Calculations on interstitial F at the coincidence interface of B20 CoSi(001) with TiN(001) (one solute atom per 0.77 nm², matched at 4:9 surface cells, rotated by 0°, TiN strained by -2.4% and -2.4%) with DFT-r2SCAN (remark: not checked against measurements; an idealized interface, with no sites tried inside the TiN; r2SCAN probably overstates its magnetism; may not be fully relaxed; the host has moments that may be an artifact; the interface was relaxed in a higher electronic state) yield an E_seg^FS, interstitial solute from bulk CoSi to the TiN fracture surface (negative = bound) of -7.16 eV.